Simulation summary

Q: What does HSE06 give for Li on Al's site next to Li on Al's site in wurtzite AlN in P63mc (charge -1, spin 1/2, about C1 symmetry, nucleus: N with 4 Al at 1.89 to 1.90 Å, 2.83 Å from the atom with the most spin) (remark: the ground state is unsure)?
A: The ¹⁴N principal hyperfine coupling constant (smallest in magnitude) is 4.00 MHz, the intermediate-magnitude principal value of the ¹⁴N hyperfine tensor is 4.02 MHz, the largest-magnitude principal value of the ¹⁴N hyperfine tensor is 8.41 MHz and the core contribution to A_iso(¹⁴N) is -1.26 MHz.

Task: estimate the HSE06 result for the O–Hf complex (O(i)–Hf(Si)) in β-N4Si3 (charge -1, spin 1/2, about C1 symmetry, nucleus: N with 3 Si at 1.71 to 1.72 Å, 4.31 Å from the atom with the most spin) (remark: this charge is never the stable one).
Answer: ¹⁴N principal hyperfine coupling constant (smallest in magnitude) 1.11 MHz, intermediate-magnitude principal value of the ¹⁴N hyperfine tensor 1.16 MHz, largest-magnitude principal value of the ¹⁴N hyperfine tensor 4.05 MHz and core contribution to A_iso(¹⁴N) -0.77 MHz

Q: What does HSE06 give for the Y–N complex (Y(Zr)–N(O)) in HfO4Zr in Pc (polar orthorhombic phase, Hf and Zr in alternate (001) planes, charge +1, spin 1/2, on the O site with 2 Hf and 1 Zr at a mean 2.11 Å, about C1 symmetry, nucleus: N with 1 O at 1.36 Å, 2 Hf at 2.16 to 2.23 Å and 1 Y at 2.62 Å, part of the defect and with the most spin)?
A: The ¹⁴N principal hyperfine coupling constant (smallest in magnitude) is -12.3 MHz, the intermediate-magnitude principal value of the ¹⁴N hyperfine tensor is -14.6 MHz, the largest-magnitude principal value of the ¹⁴N hyperfine tensor is 91.1 MHz and the core contribution to A_iso(¹⁴N) is -34.4 MHz.

Task: estimate the HSE06 result for the vacancy–Sc complex (v(Ga)–Sc(Ga)) in wurtzite GaN (charge -1, spin 1, about Cs symmetry, nucleus: N with 2 Ga at 1.85 Å and 1 Sc at 1.97 Å, 3.4 Å from the atom with the most spin).
Answer: ¹⁴N principal hyperfine coupling constant (smallest in magnitude) 2.08 MHz, intermediate-magnitude principal value of the ¹⁴N hyperfine tensor 2.43 MHz, largest-magnitude principal value of the ¹⁴N hyperfine tensor 7.70 MHz and core contribution to A_iso(¹⁴N) -1.92 MHz